DFT results

tetragonal Sr₅Bi₃O [I4/mcm]
functional: r2SCAN+rVV10
energy by which FM order is favored over the best competing order: -7 meV per magnetic atom

triclinic CuV₂O₆ [P1̄]
functional: r2SCAN+U
remark: the magnetic order is undecided
energy by which FM order is favored over the best competing order: -0.4 meV per magnetic atom